Relaxed structures from a DFT study of these cases:
- an O vacancy with added F near the interface of HfO2 on GaN(0001)
- an O vacancy near the interface of HfO2 on GaN(0001)

They can include metastable forms and reference structures, such as a clean host or a free molecule. Learned potentials proposed many of the starting structures, and made any amorphous part.

A periodic cell (FGa75H4Hf36N75O72, net moment 1 μB), relaxed in r2SCAN:
263
Lattice="11.4785 0 0 -0.4415 11.47 0 0.3635 -0.1144 23.3649" pbc="T T T"
N 6.719 0.425 0.07
N 0.573 1.593 0.149
N 8.946 2.604 0.052
N 5.778 3.384 0.058
N 2.559 3.98 0.098
N 10.976 4.726 0.118
N 4.888 6.383 0.1
N 1.83 7.027 0.129
N 10.251 7.877 0.091
N 0.996 10.257 0.095
N 6.999 8.639 0.193
N 4.164 9.348 0.2
N 8.01 5.64 0.254
N 9.327 10.931 0.313
N 3.669 0.981 0.354
Ga 4.368 4.572 0.714
Ga 0.556 8.435 0.702
Ga 8.813 9.082 0.721
Ga 8.482 0.85 0.778
Ga 10.728 2.914 0.799
Ga 7.548 3.791 0.771
Ga 1.255 5.265 0.795
Ga 9.835 6.107 0.816
Ga 5.84 10.083 0.837
Ga 2.798 10.598 0.76
Ga 5.394 1.631 0.862
Ga 2.245 2.202 0.887
Ga 6.632 6.861 0.936
Ga 3.551 7.607 0.885
Ga -0.339 11.391 0.974
N 8.468 0.766 2.742
N 7.575 3.816 2.741
N 4.443 4.575 2.707
N 0.513 8.396 2.698
N 8.881 9.138 2.715
N 2.729 10.668 2.749
N 5.38 1.544 2.793
N 2.267 2.258 2.82
N 10.677 3.004 2.771
N 1.355 5.319 2.754
N 9.777 6.102 2.768
N 6.664 6.857 2.839
N 3.577 7.622 2.809
N 5.825 9.978 2.789
N -0.375 11.419 2.87
Ga 6.712 0.275 3.424
Ga 3.61 0.98 3.402
Ga 8.902 2.537 3.405
Ga 5.797 3.337 3.39
Ga 2.696 4.06 3.397
Ga 11.082 4.801 3.408
Ga 8.019 5.589 3.422
Ga 4.888 6.334 3.425
Ga 1.795 7.107 3.396
Ga 10.224 7.896 3.376
Ga 7.13 8.667 3.408
Ga 4.057 9.42 3.402
Ga 0.982 10.142 3.421
Ga 9.308 10.914 3.406
Ga 0.503 1.751 3.458
N 5.806 3.309 5.346
N 10.216 7.886 5.348
N 6.703 0.239 5.369
N 3.605 0.988 5.355
N 0.499 1.76 5.402
N 8.901 2.527 5.372
N 2.708 4.062 5.357
N 11.091 4.816 5.375
N 8.012 5.592 5.375
N 4.911 6.352 5.372
N 1.813 7.112 5.359
N 7.131 8.647 5.365
N 4.048 9.404 5.36
N 0.954 10.158 5.376
N 9.326 10.926 5.363
Ga 8.463 0.737 6.011
Ga 5.374 1.512 5.97
Ga 2.28 2.268 5.979
Ga 10.659 3.041 6.033
Ga 7.574 3.806 5.994
Ga 4.476 4.571 5.991
Ga 1.38 5.331 6.002
Ga 9.778 6.108 6.005
Ga 6.679 6.87 6.008
Ga 3.582 7.627 5.998
Ga 0.493 8.38 6.016
Ga 8.892 9.148 6.019
Ga 5.809 9.919 6
Ga 2.723 10.674 5.996
Ga 11.095 11.433 5.994
N 5.385 1.493 7.916
N 2.284 2.266 7.932
N 4.489 4.569 7.939
N 2.717 10.675 7.948
N 11.536 -0.022 7.955
N 8.465 0.72 7.973
N 10.669 3.044 8.028
N 7.582 3.799 7.954
N 1.385 5.332 7.975
N 9.77 6.106 7.975
N 6.676 6.872 7.975
N 3.579 7.626 7.965
N 0.483 8.379 7.98
N 8.889 9.155 7.982
N 5.802 9.91 7.955
Ga 3.623 0.996 8.541
Ga 5.805 3.273 8.541
Ga 6.689 0.213 8.588
Ga 0.543 1.739 8.583
Ga 8.878 2.5 8.576
Ga 2.729 4.047 8.55
Ga 11.098 4.865 8.621
Ga 8.001 5.594 8.592
Ga 4.905 6.353 8.597
Ga 1.82 7.12 8.609
Ga 7.125 8.66 8.637
Ga 4.044 9.407 8.596
Ga 0.942 10.175 8.566
Ga 9.351 10.922 8.639
Ga 10.191 7.883 8.65
N 6.7 0.197 10.543
N 3.646 1.002 10.473
N 5.819 3.249 10.475
N 2.767 4.031 10.494
N 0.934 10.189 10.508
N 0.568 1.757 10.597
N 8.893 2.473 10.587
N 7.977 5.582 10.551
N 4.878 6.352 10.571
N 1.799 7.112 10.603
N 10.178 7.877 10.619
N 7.113 8.677 10.599
N 4.03 9.415 10.56
N 9.376 10.924 10.61
N 11.106 4.868 10.666
Ga 10.679 3.039 10.906
Ga 2.381 2.265 11.139
Ga 7.547 3.783 11.074
Ga 4.529 4.527 11.131
Ga 6.663 6.893 11.148
Ga 0.463 8.437 11.125
Ga 2.704 10.712 11.088
Ga 8.441 0.65 11.177
Ga 5.399 1.487 11.169
Ga 1.477 5.277 11.151
Ga 3.566 7.654 11.191
Ga 11.573 -0.039 11.252
Ga 9.693 6.124 11.32
Ga 5.768 9.935 11.272
Ga 8.873 9.153 11.358
F 10.593 2.885 12.922
H 8.842 9.248 12.91
O 2.493 11.028 12.877
O 5.392 1.27 12.981
O 2.534 2.366 13.04
O 7.513 3.651 12.955
O 4.82 4.222 12.963
O 2.098 5.243 12.964
O 6.397 6.904 12.995
O 0.621 8.627 13.005
O 0.308 0.101 13.126
O 8.321 0.577 13.113
O 9.211 6.218 13.097
O 3.376 7.871 13.086
O 5.632 9.931 13.145
Hf 1.532 7.024 13.874
Hf 0.764 1.877 14.033
Hf 8.716 2.408 13.989
Hf 6.453 5.115 14.087
Hf 3.936 0.817 14.17
Hf 5.116 8.03 14.19
Hf 1.237 10.158 14.338
Hf 3.377 4.344 14.368
O 4.711 6.04 14.633
Hf 6.847 11.027 14.623
O 11.44 5.962 14.674
Hf 9.442 6.18 15.027
O 6.811 8.968 14.982
O 9.031 4.076 15.061
O 1.886 0.798 15.172
O 1.496 3.415 15.194
O 3.08 10.44 15.173
O 10.456 1.812 15.294
O 2.419 5.917 15.425
O 7.707 1.701 15.523
O 3.975 2.515 15.488
O 1.45 8.269 15.471
O 5.559 0.381 15.557
O 7.452 6.293 15.592
O 6.022 4.087 15.765
O 11.329 10.165 15.789
O 8.528 10.714 15.86
O 4.29 8.378 16.122
O 9.697 7.938 16.234
Hf 0.705 4.946 16.329
Hf 10.69 0.166 16.661
Hf 5.957 2.228 16.725
Hf 7.831 8.831 16.666
Hf 9.379 3.167 16.943
O 10.008 5.262 16.885
Hf 4.184 10.384 16.869
Hf 2.979 7.128 17.003
Hf 2.501 2.221 17.09
O 6.231 10.164 17.125
Hf 0.001 8.595 17.185
O 4.657 5.859 17.306
O 2.44 4.368 17.369
Hf 6.675 5.463 17.429
O 0.837 1.158 17.542
O 11.426 3.537 17.544
O 0.728 6.598 17.514
O 7.532 3.463 17.582
O 3.556 0.525 17.715
O 6.879 7.508 17.911
O 2.062 8.918 17.856
O 9.784 1.436 18.015
O 4.422 2.838 18.127
O 10.621 10.211 18.178
O 6.125 0.924 18.351
O 8.197 9.574 18.663
Hf 3.832 4.752 18.812
O 8.432 5.832 18.809
Hf 10.41 5.677 18.87
O 4.427 9.844 18.857
O 3.078 6.738 19.063
O 10.469 7.698 19.111
Hf 11.521 2.25 19.18
Hf 6.385 10.573 19.16
O 2.103 2.702 19.294
O 5.869 4.86 19.259
Hf 4.328 1.137 19.644
O 10.076 3.74 19.577
Hf 7.893 7.596 19.728
Hf 2.851 8.932 19.719
Hf 9.648 10.474 19.948
O 11.397 0.566 20.309
O 8.367 0.169 20.422
O 6.431 8.928 20.441
O 2.361 10.733 20.364
O 5.72 0.056 20.746
O 5.549 2.504 20.696
O 1.373 5.122 20.701
O 1.354 7.896 20.843
O 3.9 4.7 20.959
O 9.039 8.744 20.999
O 10.073 5.913 21.05
O 3.997 7.923 21.119
O 7.935 3.427 21.244
Hf 6.149 4.412 21.179
O 6.891 6.463 21.178
O 11.174 9.871 21.235
O 2.956 1.51 21.316
O 11.653 2.864 21.262
Hf 10.847 7.846 21.313
Hf 2.12 3.354 21.443
Hf 2.639 6.442 21.433
Hf 7.102 1.343 21.495
Hf 1.443 -0.047 21.62
Hf 9.98 3.931 21.645
Hf 5.773 8.034 22.073
H 8.269 5.766 22.628
H 3.991 0.969 22.701
H 9.785 10.824 22.666

A periodic cell (FGa75H4Hf36N75O72, charge +1), relaxed in r2SCAN:
263
Lattice="11.4785 0 0 -0.4415 11.47 0 0.3635 -0.1144 23.3649" pbc="T T T"
N 6.722 0.422 0.079
N 8.949 2.604 0.068
N 5.78 3.382 0.072
N 2.563 3.98 0.107
N 10.98 4.726 0.133
N 4.891 6.383 0.111
N 1.834 7.028 0.137
N 10.252 7.875 0.097
N 0.998 10.256 0.104
N 0.573 1.593 0.165
N 7.002 8.638 0.2
N 4.166 9.348 0.208
N 8.012 5.639 0.265
N 9.331 10.93 0.322
N 3.67 0.981 0.362
Ga 4.372 4.571 0.718
Ga 0.557 8.434 0.703
Ga 8.817 9.081 0.721
Ga 8.486 0.849 0.782
Ga 10.732 2.915 0.808
Ga 7.55 3.791 0.778
Ga 1.259 5.265 0.8
Ga 9.838 6.108 0.821
Ga 5.842 10.081 0.84
Ga 2.801 10.597 0.762
Ga 5.396 1.63 0.867
Ga 2.247 2.203 0.893
Ga 6.633 6.862 0.94
Ga 3.555 7.608 0.888
Ga -0.335 11.391 0.98
N 4.445 4.575 2.716
N 0.515 8.395 2.705
N 8.884 9.137 2.721
N 8.471 0.765 2.75
N 5.382 1.542 2.8
N 2.269 2.258 2.829
N 10.68 3.004 2.782
N 7.578 3.816 2.751
N 1.358 5.319 2.762
N 9.78 6.101 2.777
N 6.666 6.856 2.845
N 3.579 7.621 2.815
N 5.828 9.977 2.795
N 2.732 10.668 2.755
N -0.372 11.418 2.878
Ga 6.714 0.274 3.425
Ga 3.612 0.979 3.403
Ga 8.905 2.537 3.407
Ga 5.799 3.336 3.392
Ga 2.699 4.06 3.4
Ga 11.085 4.801 3.41
Ga 8.022 5.589 3.425
Ga 4.89 6.335 3.426
Ga 1.798 7.107 3.397
Ga 10.226 7.896 3.378
Ga 7.132 8.666 3.409
Ga 4.059 9.419 3.402
Ga 0.985 10.141 3.422
Ga 9.311 10.913 3.407
Ga 0.505 1.75 3.461
N 6.705 0.238 5.371
N 3.606 0.989 5.358
N 0.5 1.762 5.407
N 8.903 2.527 5.378
N 5.808 3.309 5.35
N 2.71 4.063 5.363
N 11.093 4.816 5.381
N 8.014 5.592 5.38
N 4.913 6.353 5.375
N 1.816 7.112 5.363
N 10.219 7.886 5.352
N 7.134 8.647 5.368
N 4.05 9.404 5.362
N 0.957 10.158 5.38
N 9.328 10.926 5.366
Ga 8.465 0.736 6.01
Ga 5.376 1.511 5.969
Ga 2.282 2.267 5.978
Ga 10.662 3.041 6.033
Ga 7.576 3.805 5.993
Ga 4.479 4.572 5.99
Ga 1.383 5.332 6.001
Ga 9.779 6.108 6.004
Ga 6.68 6.87 6.006
Ga 3.585 7.628 5.997
Ga 0.496 8.38 6.014
Ga 8.893 9.148 6.018
Ga 5.811 9.919 5.999
Ga 2.726 10.674 5.995
Ga 11.097 11.433 5.992
N 5.387 1.493 7.914
N 2.286 2.266 7.93
N 4.492 4.569 7.938
N 2.72 10.675 7.947
N 11.538 -0.022 7.953
N 8.467 0.72 7.971
N 10.672 3.046 8.03
N 7.585 3.797 7.953
N 1.388 5.333 7.975
N 9.773 6.105 7.975
N 6.678 6.872 7.973
N 3.582 7.625 7.964
N 0.487 8.379 7.978
N 8.892 9.154 7.98
N 5.805 9.909 7.953
Ga 3.625 0.996 8.54
Ga 5.807 3.272 8.539
Ga 2.733 4.045 8.545
Ga 6.69 0.212 8.586
Ga 0.546 1.739 8.579
Ga 8.879 2.499 8.573
Ga 11.101 4.866 8.615
Ga 8.001 5.593 8.588
Ga 4.907 6.353 8.595
Ga 1.823 7.121 8.605
Ga 10.194 7.884 8.645
Ga 7.127 8.659 8.635
Ga 4.046 9.407 8.594
Ga 0.945 10.177 8.562
Ga 9.353 10.922 8.636
N 6.701 0.198 10.537
N 3.646 1.004 10.47
N 5.819 3.249 10.471
N 2.767 4.03 10.486
N 7.978 5.58 10.543
N 0.937 10.193 10.501
N 0.567 1.762 10.586
N 8.895 2.476 10.579
N 4.878 6.351 10.566
N 1.798 7.113 10.595
N 10.183 7.877 10.609
N 7.116 8.674 10.594
N 4.03 9.414 10.556
N 9.377 10.926 10.603
N 11.108 4.867 10.654
Ga 10.679 3.039 10.903
Ga 2.381 2.265 11.137
Ga 7.546 3.782 11.073
Ga 4.529 4.525 11.127
Ga 1.481 5.277 11.138
Ga 6.665 6.891 11.149
Ga 0.466 8.443 11.118
Ga 2.707 10.713 11.088
Ga 11.575 -0.036 11.247
Ga 8.442 0.65 11.174
Ga 5.399 1.487 11.17
Ga 3.567 7.653 11.191
Ga 9.693 6.125 11.306
Ga 5.771 9.934 11.268
Ga 8.876 9.153 11.354
F 10.598 2.885 12.905
O 7.513 3.653 12.947
H 8.854 9.243 12.904
O 2.489 11.032 12.872
O 5.391 1.265 12.979
O 2.518 2.379 13.033
O 4.807 4.215 12.953
O 2.071 5.249 12.95
O 6.404 6.894 12.992
O 0.621 8.621 12.994
O 0.304 0.107 13.114
O 8.325 0.581 13.1
O 9.243 6.22 13.081
O 3.381 7.867 13.078
O 5.636 9.924 13.136
Hf 1.532 7.029 13.882
Hf 0.759 1.877 14.039
Hf 8.718 2.409 13.989
Hf 6.442 5.103 14.091
Hf 3.937 0.813 14.175
Hf 5.121 8.024 14.189
Hf 1.235 10.159 14.336
Hf 3.36 4.337 14.357
O 4.705 6.031 14.622
Hf 6.846 11.031 14.617
O 11.442 5.97 14.674
Hf 9.439 6.187 15.019
O 6.811 8.974 14.98
O 9.034 4.078 15.053
O 1.889 0.794 15.164
O 1.486 3.417 15.196
O 3.08 10.436 15.167
O 10.453 1.817 15.291
O 2.421 5.916 15.42
O 7.7 1.699 15.509
O 3.969 2.518 15.478
O 1.449 8.277 15.466
O 5.557 0.375 15.558
O 7.447 6.287 15.577
O 6.022 4.082 15.769
O -0.149 10.172 15.788
O 8.525 10.724 15.857
O 4.291 8.371 16.115
O 9.698 7.945 16.225
Hf 0.703 4.955 16.331
Hf 10.687 0.169 16.668
Hf 5.961 2.223 16.731
Hf 7.833 8.84 16.667
Hf 9.382 3.174 16.939
O 10.001 5.278 16.876
Hf 4.179 10.374 16.87
Hf 2.983 7.121 17.008
Hf 2.511 2.224 17.093
O 6.226 10.159 17.13
Hf 0.002 8.597 17.182
O 4.661 5.858 17.309
O 2.44 4.371 17.367
Hf 6.678 5.461 17.428
O 0.833 1.184 17.532
O 0.739 6.607 17.507
O 7.536 3.458 17.577
O 11.411 3.575 17.576
O 3.558 0.524 17.713
O 6.893 7.503 17.904
O 2.075 8.921 17.851
O 9.787 1.446 18.014
O 4.424 2.836 18.125
O 10.626 10.213 18.18
O 6.131 0.926 18.358
O 8.201 9.576 18.663
Hf 3.834 4.749 18.815
O 8.43 5.817 18.817
Hf 10.407 5.66 18.873
O 4.427 9.849 18.862
O 3.079 6.735 19.067
O 10.466 7.685 19.111
Hf 11.522 2.255 19.188
Hf 6.387 10.571 19.163
O 2.108 2.708 19.3
O 5.872 4.854 19.257
Hf 4.329 1.129 19.649
O 10.069 3.731 19.6
Hf 7.901 7.591 19.726
Hf 2.853 8.93 19.72
Hf 9.649 10.474 19.953
O 11.402 0.565 20.307
O 8.37 0.167 20.427
O 6.436 8.922 20.439
O 2.36 10.732 20.363
O 5.548 2.5 20.702
O 1.373 5.122 20.712
O 5.722 0.051 20.752
O 1.356 7.898 20.847
O 3.904 4.702 20.963
O 9.041 8.742 20.999
O 10.072 5.909 21.059
O 4 7.923 21.124
Hf 6.152 4.408 21.175
O 6.892 6.461 21.181
O 11.172 9.87 21.243
O 2.957 1.506 21.322
O 11.659 2.861 21.273
O 7.935 3.42 21.258
Hf 10.847 7.842 21.312
Hf 2.126 3.353 21.445
Hf 2.639 6.443 21.436
Hf 7.103 1.339 21.499
Hf 1.444 -0.049 21.62
Hf 9.982 3.929 21.655
Hf 5.778 8.03 22.069
H 8.271 5.763 22.639
H 3.991 0.971 22.709
H 9.793 10.821 22.675

A periodic cell (FGa75H4Hf36N75O72, charge +1), relaxed in r2SCAN:
263
Lattice="11.4785 0 0 -0.4415 11.47 0 0.3635 -0.1144 23.3649" pbc="T T T"
N 6.737 0.464 0.082
N 5.781 3.478 0.108
N 2.571 4.082 0.106
N 10.272 7.904 0.061
N 1.008 10.304 0.072
N 0.623 1.753 0.2
N 8.977 2.658 0.158
N 11.005 4.766 0.176
N 4.859 6.463 0.193
N 1.831 7.077 0.247
N 7.002 8.682 0.203
N 4.151 9.402 0.18
N 8.018 5.683 0.29
N 9.36 11.001 0.265
N 3.682 1.064 0.359
Ga 8.837 9.132 0.645
Ga 0.543 8.485 0.712
Ga 8.501 0.899 0.803
Ga 5.416 1.705 0.85
Ga 7.557 3.846 0.82
Ga 4.378 4.649 0.757
Ga 9.846 6.151 0.819
Ga 5.838 10.119 0.826
Ga 2.811 10.672 0.753
Ga 0.138 0.04 0.903
Ga 2.283 2.296 0.943
Ga 10.751 2.992 0.889
Ga 1.247 5.304 0.881
Ga 3.553 7.701 0.949
Ga 6.643 6.914 0.962
N 4.437 4.647 2.75
N 0.504 8.473 2.708
N 8.883 9.214 2.678
N 2.726 10.745 2.744
N 0.071 0.029 2.825
N 8.468 0.828 2.757
N 5.385 1.614 2.792
N 10.674 3.076 2.841
N 7.572 3.883 2.781
N 1.351 5.383 2.819
N 9.775 6.171 2.782
N 5.815 10.047 2.784
N 2.281 2.338 2.863
N 6.664 6.928 2.862
N 3.57 7.707 2.861
Ga 6.709 0.341 3.422
Ga 3.621 1.049 3.41
Ga 8.894 2.6 3.428
Ga 5.792 3.404 3.407
Ga 2.698 4.135 3.442
Ga 11.07 4.877 3.444
Ga 8.018 5.661 3.437
Ga 4.885 6.412 3.438
Ga 1.783 7.186 3.41
Ga 10.21 7.974 3.364
Ga 7.136 8.748 3.39
Ga 4.052 9.505 3.416
Ga 0.971 10.225 3.406
Ga 9.321 10.98 3.384
Ga 0.507 1.812 3.469
N 10.197 7.971 5.339
N 6.692 0.319 5.371
N 3.598 1.062 5.364
N 0.486 1.829 5.412
N 8.88 2.602 5.391
N 5.794 3.385 5.364
N 2.692 4.136 5.39
N 11.07 4.892 5.4
N 7.996 5.671 5.389
N 4.894 6.433 5.381
N 1.793 7.189 5.37
N 7.12 8.738 5.354
N 4.035 9.49 5.37
N 0.941 10.24 5.369
N 9.315 11.008 5.351
Ga 11.518 0.034 5.996
Ga 8.45 0.812 6.017
Ga 5.364 1.588 5.978
Ga 2.265 2.334 5.985
Ga 10.64 3.11 6.033
Ga 7.561 3.885 6.008
Ga 4.463 4.651 5.99
Ga 1.359 5.408 6.008
Ga 9.763 6.196 6
Ga 6.662 6.963 5.989
Ga 3.562 7.71 5.987
Ga 0.472 8.461 6.002
Ga 8.877 9.235 6.011
Ga 5.797 10.005 5.999
Ga 2.707 10.752 6
N 5.362 1.582 7.924
N 2.254 2.331 7.935
N 4.458 4.654 7.93
N 6.642 6.981 7.947
N 3.546 7.71 7.946
N 11.504 0.045 7.955
N 8.439 0.814 7.984
N 10.637 3.114 8.015
N 7.561 3.894 7.974
N 1.35 5.401 7.973
N 9.753 6.201 7.957
N 0.458 8.455 7.962
N 8.866 9.249 7.976
N 5.779 10.011 7.955
N 2.696 10.752 7.956
Ga 3.602 1.075 8.541
Ga 5.77 3.368 8.533
Ga 2.698 4.117 8.526
Ga 6.666 0.31 8.605
Ga 0.5 1.81 8.575
Ga 8.859 2.59 8.603
Ga 11.051 4.927 8.601
Ga 7.977 5.72 8.55
Ga 4.875 6.444 8.561
Ga 1.79 7.192 8.585
Ga 10.168 7.975 8.638
Ga 7.101 8.761 8.623
Ga 4.028 9.477 8.589
Ga 0.915 10.243 8.551
Ga 9.314 11.015 8.653
N 3.621 1.079 10.484
N 5.766 3.375 10.468
N 2.715 4.087 10.467
N 7.948 5.766 10.489
N 4.835 6.443 10.515
N 0.912 10.236 10.489
N 6.664 0.323 10.563
N 0.509 1.807 10.559
N 8.845 2.601 10.629
N 11.028 4.926 10.604
N 1.757 7.16 10.562
N 10.147 7.984 10.602
N 7.083 8.8 10.578
N 4.019 9.467 10.555
N 9.32 11.038 10.63
Ga 10.65 3.104 11.018
Ga 7.511 3.977 10.973
Ga 2.684 10.764 11.031
Ga 2.3 2.316 11.089
Ga 4.461 4.646 11.086
Ga 1.384 5.322 11.065
Ga 6.598 7.027 11.122
Ga 0.442 8.485 11.123
Ga 11.549 0.004 11.228
Ga 5.363 1.615 11.169
Ga 3.515 7.703 11.182
Ga 8.404 0.781 11.252
Ga 9.667 6.223 11.278
Ga 5.75 10.047 11.265
Ga 8.836 9.253 11.352
O 7.316 4.228 12.794
O 2.579 10.967 12.835
F 10.917 2.905 12.905
O 1.736 5.103 12.9
O 6.178 7.151 12.928
H 8.76 9.364 12.907
O 5.419 1.662 13.03
O 2.42 2.324 13.005
O 4.513 4.57 12.977
O 0.591 8.523 13.002
O 0.336 -0.058 13.089
O 9.383 6.292 13.089
O 3.252 7.804 13.067
O 5.586 10.185 13.146
O 8.168 0.787 13.175
Hf 1.423 6.881 13.884
Hf 7.614 2.649 13.986
Hf 4.023 0.693 14.137
Hf 0.581 1.643 14.133
Hf 3.023 3.925 14.127
Hf 6.16 5.451 14.052
Hf 4.888 8.465 14.206
Hf 1.349 10.012 14.322
Hf 7.035 11.021 14.748
O 9.072 3.75 14.847
O 11.426 5.808 14.907
O 4.763 6.525 14.903
O 6.786 8.946 14.943
Hf 9.395 5.929 14.988
O 3.377 10.166 14.997
O 2.051 0.58 15.058
O 6.211 3.558 15.095
O 1.409 3.144 15.329
O 2.494 5.622 15.271
O 10.559 1.541 15.42
O 5.592 0.371 15.51
O 3.918 2.423 15.499
O 7.403 6.101 15.54
O 1.52 8.105 15.454
O 7.773 1.492 15.725
O -0.046 10.031 15.753
O 8.664 10.506 15.843
O 9.645 7.717 16.152
O 4.41 8.433 16.315
Hf 0.856 4.816 16.452
Hf 3.691 6.634 16.648
Hf 7.867 8.661 16.607
Hf 10.753 -0.042 16.726
Hf 5.855 2.159 16.73
Hf 9.267 2.841 16.741
Hf 4.318 10.398 16.914
O 9.237 5.013 17.039
O 5.037 5.249 17.132
Hf 0.066 8.398 17.134
O 6.372 10.146 17.075
Hf 2.515 2.096 17.165
O 2.531 4.321 17.429
O 0.825 1.102 17.535
O 7.39 3.239 17.512
O 11.18 3.581 17.509
Hf 7.104 5.307 17.614
O 0.321 6.338 17.628
O 3.499 0.375 17.724
O 7.035 7.361 17.941
O 9.773 1.256 18.024
O 1.799 8.799 17.992
O 4.391 2.674 18.212
O 10.673 9.992 18.169
O 6.011 0.704 18.259
O 3.432 6.632 18.695
O 8.252 9.457 18.654
Hf 10.263 5.428 18.834
O 4.496 9.666 18.802
Hf 3.96 4.623 18.917
Hf 6.463 10.443 19.143
Hf 11.439 2.139 19.176
O 8.313 5.625 19.247
O 10.188 7.491 19.217
O 1.967 2.638 19.278
O 5.964 4.734 19.305
Hf 2.912 8.617 19.574
Hf 4.374 0.921 19.69
O 10.01 3.565 19.653
Hf 7.99 7.554 19.815
Hf 9.72 10.328 19.929
O 11.436 0.452 20.321
O 8.416 0.052 20.38
O 6.479 8.842 20.443
O 2.579 10.496 20.357
O 5.59 2.343 20.735
O 1.631 4.963 20.735
O 5.359 11.365 20.724
O 1.48 7.592 20.818
O 4.096 4.614 21.023
O 11.389 9.652 20.995
O 10.235 5.738 21.097
O 4.06 7.654 21.08
O 9.112 8.728 21.117
O 2.949 1.37 21.23
Hf 6.216 4.322 21.227
O 11.603 2.77 21.28
O 7.961 3.244 21.299
O 6.9 6.41 21.314
Hf 10.936 7.674 21.252
Hf 7.162 1.218 21.459
Hf 2.039 3.182 21.514
Hf 1.14 11.173 21.471
Hf 9.967 3.825 21.702
Hf 2.77 6.261 21.691
Hf 5.776 7.996 22.084
H 9.758 10.97 22.616
H 3.982 1.048 22.707
H 8.252 5.794 22.663
